tetragonal Nb₂Ni₂In (P4/mbm, tetragonal) / DFT-r2SCAN / nearest neighbours (Ni–Ni) 2.41 Å / nearest neighbours (Nb–Ni) 2.58 Å / nearest neighbours (Ni–In) 2.74 Å
monoclinic LiCuZrSe₃ (P2₁/m, monoclinic) / r2SCAN with spin–orbit coupling / r2SCAN gap with the coupling 0.29 eV